Computed values

Within DFT-r2SCAN, HgGa2O4 [Fd-3m] is found to have a formation energy from the elements of -1.6 eV/atom.

Within DFT-r2SCAN, TiCuNaS3 [Pnma, No. 62] is found to have a formation energy from the elements of -1.2 eV/atom.

InLa2N [Cmcm, No. 63] was studied in DFT-r2SCAN, where its formation energy from the elements equals -1.1 eV/atom.

Within r²SCAN+rVV10, V3Te2 [I4/mmm, No. 139] is found to have a formation energy from the elements of -0.3 eV/atom.

chalcopyrite GaAlAs2 [I-42d] was studied in r²SCAN+rVV10, where its formation energy from the elements equals -0.5 eV/atom.

Ba2TeSe2 [I4/mmm, No. 139] was studied in r²SCAN+rVV10, where its formation energy from the elements equals -1.9 eV/atom.

V2La5O12 [C2/m, No. 12] was studied in DFT-HSE06, where its formation energy from the elements equals -3.3 eV/atom.

SbAs3Te6 [P2_1/m, No. 11] was studied in r²SCAN+rVV10, where its formation energy from the elements equals 0.0 eV/atom.